Q: What does r2SCAN meta-GGA give for In on Si's site near the interface of amorphous SiO2 on amorphous InGaZnO4 (2.1 Å into the amorphous SiO2 from interface 2, at a site bonded to 4 O) (remark: one site in one model; shallow levels aren't counted; includes a wider rearrangement of the stack)?
A: The stable charge with the Fermi level at the VBM of amorphous InGaZnO4 is 1 e and the stable charge with the Fermi level at the CBM of amorphous InGaZnO4 is -1 e.

Task: estimate the HISS result for Zn on Hf's site near the interface of amorphous HfO2 on amorphous InGaZnO4 (2.6 Å into the amorphous HfO2 from interface 2, at a site bonded to 6 O) (remark: one site in one model; shallow levels aren't counted; includes a wider rearrangement of the stack).
Answer: stable charge with the Fermi level at the VBM of amorphous InGaZnO4 2 e and stable charge with the Fermi level at the CBM of amorphous InGaZnO4 -2 e